r2SCAN meta-GGA run on Ge4 Si5 Sn3 (space group #8), point defect V_Si⁰ (next to 1 Ge and 3 Sn), cell size N_atoms = 24 finished: mean outward shift of the defect site's first shell of neighbours = -0.352 Å, largest shift of a host atom = 0.445 Å
r2SCAN meta-GGA run on Nb4GaTe6Se2 (space group Imm2), neutral Te-on-Se antisite, 26-atom cell finished: mean outward shift of the defect site's first shell of neighbours = 0.049 Å, largest shift of a host atom = 0.163 Å
r2SCAN meta-GGA run on Ti3Ir2CuGaAl2 (space group Amm2), neutral Ga-on-Ir antisite, 27-atom cell finished: mean outward shift of the defect site's first shell of neighbours = 0.025 Å, largest shift of a host atom = 0.060 Å
r2SCAN+D3(BJ) run on platinum sesquisulfide (Pt₂S₃) (space group #166), point defect V_S⁰ (site 2 of 3), cell size N_atoms = 30 finished: mean outward shift of the defect site's first shell of neighbours = -0.015 Å, largest shift of a host atom = 0.084 Å
r2SCAN meta-GGA run on O1 Zr2 (space group #162), point defect V_O⁰ (site 2 of 2), cell size N_atoms = 27 finished: mean outward shift of the defect site's first shell of neighbours = 0.024 Å, largest shift of a host atom = 0.036 Å
r2SCAN meta-GGA run on Au3 In1 Sc4 (space group #166), point defect Sc_Au⁰ (8-fold site), cell size N_atoms = 32 finished: mean outward shift of the defect site's first shell of neighbours = 0.159 Å, largest shift of a host atom = 0.427 Å
DFT (PBEsol) run on Au1 Ir2 La3 Mg3 (space group #157), point defect V_La⁰, cell size N_atoms = 27 finished: mean outward shift of the defect site's first shell of neighbours = -0.090 Å, largest shift of a host atom = 0.649 Å
r2SCAN+D3(BJ) run on S3 Se5 Ta1 W3 (space group #6), point defect V_S⁰ (site 1 of 3), cell size N_atoms = 24 finished: mean outward shift of the defect site's first shell of neighbours = -0.097 Å, largest shift of a host atom = 0.154 Å
r2SCAN meta-GGA run on Pb1 Se1 Sn1 Te1 (space group #10), point defect Pb_Sn⁰, cell size N_atoms = 32 finished: mean outward shift of the defect site's first shell of neighbours = 0.029 Å, largest shift of a host atom = 0.161 Å
r2SCAN meta-GGA run on Ca3Mg2Al (space group P2/m), neutral Mg-on-Al antisite, 48-atom cell finished: mean outward shift of the defect site's first shell of neighbours = 0.087 Å, largest shift of a host atom = 0.116 Å
r2SCAN meta-GGA run on Cd7 S1 Te6 (space group #160), point defect V_Cd⁰ (site 5 of 7), cell size N_atoms = 42 finished: mean outward shift of the defect site's first shell of neighbours = -0.206 Å, largest shift of a host atom = 0.246 Å
HSE06 hybrid DFT run on Cd4 Hg1 S4 Se1 (space group #8), point defect V_S⁰ (site 1 of 4), cell size N_atoms = 30 finished: mean outward shift of the defect site's first shell of neighbours = -0.245 Å, largest shift of a host atom = 0.667 Å
DFT (PBEsol) run on Al8 Fe4 Tb1 (space group #139), point defect V_Fe⁰, cell size N_atoms = 26 finished: mean outward shift of the defect site's first shell of neighbours = 0.010 Å, largest shift of a host atom = 0.062 Å
HSE06 hybrid DFT run on SrLaFeSnO6 (space group Pc), neutral Fe vacancy, 40-atom cell (remark: not the ground state) finished: mean outward shift of the defect site's first shell of neighbours = 0.142 Å, largest shift of a host atom = 0.296 Å
r2SCAN+D3(BJ) run on Cd2Sn3ZnO6 (space group Cm), neutral O vacancy (next to 1 Cd, 2 Sn and 1 Zn), 24-atom cell finished: mean outward shift of the defect site's first shell of neighbours = 0.031 Å, largest shift of a host atom = 0.371 Å
r2SCAN meta-GGA run on HfRhP (space group P31m), neutral Rh-on-Hf antisite, 27-atom cell finished: mean outward shift of the defect site's first shell of neighbours = -0.025 Å, largest shift of a host atom = 0.129 Å
r2SCAN meta-GGA run on famatinite-type In₃GaAs₄, point defect V_Ga⁰, cell size N_atoms = 32 finished: mean outward shift of the defect site's first shell of neighbours = -0.214 Å, largest shift of a host atom = 0.217 Å
r2SCAN meta-GGA run on silver antimony telluride (AgSbTe₂) (space group #164), point defect Te_Ag⁰ (site 1 of 2), cell size N_atoms = 36 finished: mean outward shift of the defect site's first shell of neighbours = 0.069 Å, largest shift of a host atom = 0.144 Å
DFT (PBEsol) run on Al2 C4 Ta3 Zr3 (space group #156), point defect V_C⁰ (site 4 of 4), cell size N_atoms = 36 finished: mean outward shift of the defect site's first shell of neighbours = 0.044 Å, largest shift of a host atom = 0.059 Å
r2SCAN meta-GGA run on PdAu4In2 (space group Cmmm), neutral Au vacancy (site 1 of 2), 28-atom cell finished: mean outward shift of the defect site's first shell of neighbours = -0.059 Å, largest shift of a host atom = 0.091 Å
DFT (PBEsol) run on Ba2PrSbO6 (space group R-3), neutral Pr vacancy, 40-atom cell finished: mean outward shift of the defect site's first shell of neighbours = 0.048 Å, largest shift of a host atom = 0.282 Å
r2SCAN meta-GGA run on Mg3La4Zn (space group P4/mmm), neutral Zn vacancy, 32-atom cell finished: mean outward shift of the defect site's first shell of neighbours = -0.050 Å, largest shift of a host atom = 0.129 Å
r2SCAN meta-GGA run on Ge8 Si3 Sn1 (space group #25), point defect V_Si⁰ (site 2 of 3), cell size N_atoms = 24 finished: mean outward shift of the defect site's first shell of neighbours = -0.140 Å, largest shift of a host atom = 1.092 Å
r2SCAN meta-GGA run on C1 N3 Nb8 (space group #164), point defect V_N⁰ (site 1 of 2), cell size N_atoms = 48 finished: mean outward shift of the defect site's first shell of neighbours = 0.015 Å, largest shift of a host atom = 0.027 Å
r2SCAN+D3(BJ) run on Mo3 S5 Se3 V1 (space group #156), point defect Vac_S⁰ (site 2 of 5), cell size N_atoms = 36 finished: mean outward shift of the defect site's first shell of neighbours = 0.005 Å, largest shift of a host atom = 0.111 Å
r2SCAN meta-GGA run on Cd4HfSnO8 (space group P2/m), neutral O vacancy (next to 4 Cd and 1 Sn), 28-atom cell finished: mean outward shift of the defect site's first shell of neighbours = -0.044 Å, largest shift of a host atom = 0.136 Å
r2SCAN meta-GGA run on Ge3 Mg4 Sn1 Sr2 (space group #115), point defect V_Mg⁰ (site 2 of 3), cell size N_atoms = 30 finished: mean outward shift of the defect site's first shell of neighbours = 0.022 Å, largest shift of a host atom = 0.176 Å
DFT (PBEsol) run on Ge11 Si4 Sn1 (space group #1), point defect V_Si⁰ (site 2 of 4), cell size N_atoms = 32 finished: mean outward shift of the defect site's first shell of neighbours = -0.250 Å, largest shift of a host atom = 0.377 Å
r2SCAN meta-GGA run on GaAl5P3As3 (space group Pm), neutral Al vacancy (site 2 of 5), 24-atom cell finished: mean outward shift of the defect site's first shell of neighbours = -0.023 Å, largest shift of a host atom = 0.067 Å
DFT (PBEsol) run on Al2 Cu4 Mn1 Zn1 (space group #123), point defect V_Al⁰ (next to 8 Cu and 4 Mn), cell size N_atoms = 32 finished: mean outward shift of the defect site's first shell of neighbours = -0.037 Å, largest shift of a host atom = 0.073 Å
r2SCAN meta-GGA run on Ge2Si (space group Pmm2), neutral Si-on-Ge antisite (site 8 of 8), 48-atom cell finished: mean outward shift of the defect site's first shell of neighbours = -0.039 Å, largest shift of a host atom = 0.041 Å
r2SCAN meta-GGA run on SiGe (space group Imm2), neutral Si vacancy (site 3 of 5), 32-atom cell finished: mean outward shift of the defect site's first shell of neighbours = -0.072 Å, largest shift of a host atom = 0.176 Å